Q: What does GGA-PBEsol give for AgCuZnSnTe4 [Aem2]?
A: The ΔE relative to the I-4 configuration is 18.68 meV/atom.